| formula | symmetry | system | theory | result |
|---|---|---|---|---|
| Li2BiVO6 | P4/m | - | MACE-MPA-0 (machine-learned potential) | elastic stiffness constant C44 43.36 GPa; ν (Hill average) 0.288; longitudinal sound velocity v_l (polycrystalline) 6.101 km/s; transverse elastic wave velocity in the polycrystal 3.329 km/s; θ_D from elastic constants 486.7 K |
| Al2InGaO6 | R3 | (0001) in-plane biaxial strain of +2% | SCAN | theoretical minimum direct energy gap 3.236 eV |